Calculated properties

When Zr4Ti2NbN7 (R-3m, no. 166) (+0.5% (0001) biaxial strain) is calculated with GGA-PBE, the near-Fermi-level density of states (DOS, window half-width ≈ 0.4 eV) is 0.402 states/eV per atom, the strain energy is 0.717 meV per atom and the mean biaxial stress (tension positive) is 2.046 GPa.